Simulation summary

Q: What does DFT-PBEsol give for Ta₃CaBa₄O₁₂ (space group Im3̄m)?
A: The DOS within ~0.4 eV of E_F is 0.234 states/eV per atom, the G_VRH is 85.40 GPa, the Young's modulus E in the Hill approximation is 216.5 GPa, the C11 is 303.1 GPa, the C12 is 81.40 GPa and the C44 is 71.66 GPa.

Q: What does WC give for Ta2WAlC2 (space group P3m1)?
A: The DOS within ~0.4 eV of E_F is 0.407 states/eV per atom.

Task: estimate the DFT (r2SCAN) result for the point defect Li_Ag (5-fold site) in Al₄InAg₃La₂ (space group P4̄m2) (1 out of 12).
Answer: DOS within ~0.4 eV of E_F 0.440 states/eV per atom

Task: estimate the SOGGA result for the point defect Si_C in AuZr₂C (space group P6₃/mmc) (1 out of 8).
Answer: DOS within ~0.4 eV of E_F 0.686 states/eV per atom

Q: What does r2SCAN+rVV10 give for the point defect Pd_Pt in Ni₃PtGeSi₃ (space group R3) (1 out of 4)?
A: The DOS within ~0.4 eV of E_F is 0.366 states/eV per atom.

Q: What does vdW-DF2 give for Ga₂AgLa₈ (space group C2/m)?
A: The DOS within ~0.4 eV of E_F is 1.240 states/eV per atom.

Task: estimate the HSE06+D3(BJ) result for NiPt₃Se₈ (space group R3̄m).
Answer: DOS within ~0.4 eV of E_F 0.120 states/eV per atom

Q: What does DFT-PBEsol give for the point defect Sn_Sc in scandium monoarsenide (ScAs) (space group P6₃/mmc) (1 out of 16)?
A: The DOS within ~0.4 eV of E_F is 0.247 states/eV per atom.

Task: estimate the optB88-vdW result for Zr5Ru6Al (space group C2/m).
Answer: DOS within ~0.4 eV of E_F 0.307 states/eV per atom

Q: What does optB88-vdW give for a neutral Sc-on-Pt antisite (5-fold site) in La2ScPt3Si4 (space group P-4m2) (30-atom cell)?
A: The DOS within ~0.4 eV of E_F is 0.440 states/eV per atom.

Task: estimate the r2SCAN+SOC result for the point defect Te_S (4-fold site) in Zr₅S₈ (space group R3̄m) (1 out of 32) (remark: doubtful: the cells may differ in a second way, such as a distortion that only some of them made, so their differences needn't come from the stated change).
Answer: DOS within ~0.4 eV of E_F 0.387 states/eV per atom

Q: What does DFT (r2SCAN) give for BiPdS (space group P2₁3)?
A: The DOS within ~0.4 eV of E_F is 0.390 states/eV per atom.

Task: estimate the optB86b-vdW result for Bi substituting for As (9-fold site) in SrRh6As4 (space group P-6m2) (1 in 12).
Answer: DOS within ~0.4 eV of E_F 0.496 states/eV per atom

Task: estimate the HISS result for the point defect Mn_Fe (next to 4 Co, 4 Fe and 4 Pd) in NiPd₂Co₂Fe₅ (space group P4/mmm) (20% Mn doping) (remark: doubtful: the cell isn't fully relaxed).
Answer: DOS within ~0.4 eV of E_F 0.211 states/eV per atom, DOS spin polarization near E_F 6.63 %, cell spin magnetic moment 23 μB and maximum local spin moment 4.244 μB

Q: What does r2SCAN+D3(BJ) give for NbTiI₆ (space group C2/m)?
A: The DOS within ~0.4 eV of E_F is 0.919 states/eV per atom, the DOS spin polarization near E_F is 34.99 % and the maximum local spin moment is 0.878 μB.

Q: What does DFT-PBEsol give for a neutral Sc-on-Cu antisite in Sc3NiCu2 (space group Cmmm) (24-atom cell)?
A: The DOS within ~0.4 eV of E_F is 0.851 states/eV per atom.

Task: estimate the DFT (r2SCAN) result for TiSi₄TaC₆ (space group P3m1).
Answer: DOS within ~0.4 eV of E_F 0.168 states/eV per atom

Task: estimate the DFT-PBEsol result for the neutral point defect Oᵢ in Cu₃MnTe₄ (space group P4̄3m) (supercell size: 32 atoms).
Answer: DOS within ~0.4 eV of E_F 0.528 states/eV per atom, DOS spin polarization near E_F 22.26 %, cell spin magnetic moment 10.16 μB and maximum local spin moment 3.208 μB

Task: estimate the DFT-PBEsol result for the neutral point defect Sb_Co in CoMn₂Sb (space group F4̄3m) (supercell size: 32 atoms) (remark: doubtful).
Answer: DOS within ~0.4 eV of E_F 0.749 states/eV per atom, DOS spin polarization near E_F 59.43 %, cell spin magnetic moment 34 μB and maximum local spin moment 3.037 μB

Task: estimate the DFT-PBEsol result for the neutral point defect Al_U in Al₂Au₂U (space group Cmme) (supercell size: 30 atoms) (remark: not the ground state).
Answer: DOS within ~0.4 eV of E_F 1.445 states/eV per atom, DOS spin polarization near E_F 64.26 %, cell spin magnetic moment 12.34 μB and maximum local spin moment 2.265 μB

Q: What does hybrid DFT (HSE06) give for Ir₂Ba₂BGe₂ (space group C2/m)?
A: The DOS within ~0.4 eV of E_F is 0.285 states/eV per atom.

Task: estimate the DFT (r2SCAN) result for the point defect Au_Cu (site 1 of 8) in Al₃Cu₈Ru (space group P3m1) (12.5% Au doping).
Answer: DOS within ~0.4 eV of E_F 0.380 states/eV per atom

Q: What does SCAN give for the neutral point defect Al_Ni (site 1 of 3) in Al₂Ni₃Co (space group P4mm) (supercell size: 24 atoms)?
A: The DOS within ~0.4 eV of E_F is 0.507 states/eV per atom, the DOS spin polarization near E_F is -5.32 % and the maximum local spin moment is 1.536 μB.

Task: estimate the DFT (r2SCAN) result for the point defect Zn_Al in G-phase Al₁₂Mn (1 out of 24).
Answer: DOS within ~0.4 eV of E_F 0.293 states/eV per atom

Q: What does r2SCAN+SOC give for MoTa₇ (space group Cmmm)?
A: The DOS within ~0.4 eV of E_F is 1.168 states/eV per atom.

Task: estimate the DFT (r2SCAN) result for As substituting for Si (site 2 of 2) in Ca2AgSi3 (space group Fmmm) (1 in 12).
Answer: DOS within ~0.4 eV of E_F 0.232 states/eV per atom

Q: What does vdW-DF2 give for the neutral point defect Vac_Ge (site 5 of 12) in ordered Sn₀.₁₂₅Ge₀.₇₅Si₀.₁₂₅ (space group Cm) (supercell size: 32 atoms)?
A: The DOS within ~0.4 eV of E_F is 0.162 states/eV per atom.

Task: estimate the OFR2 result for AlWMo₂ (space group P4/mmm).
Answer: DOS within ~0.4 eV of E_F 0.902 states/eV per atom

Q: What does MS2 give for ThAsS (space group P4/nmm) (remark: doubtful)?
A: The DOS within ~0.4 eV of E_F is 0.382 states/eV per atom.

Task: estimate the DFT (r2SCAN) result for a neutral Zn vacancy (next to 3 Au, 4 Cu, 1 Ni and 6 Zn) in NiAuCu2Zn4 (space group R-3m) (32-atom cell).
Answer: DOS within ~0.4 eV of E_F 0.309 states/eV per atom

Q: What does DFT (r2SCAN) give for the point defect Ga_Au (site 4 of 5) in InAu₁₂Mg₃ (space group P4/mmm) (1 out of 24)?
A: The DOS within ~0.4 eV of E_F is 0.314 states/eV per atom.

Q: What does SOGGA give for Ni₄NbP₂ (space group P4₂/mnm)?
A: The DOS within ~0.4 eV of E_F is 0.687 states/eV per atom.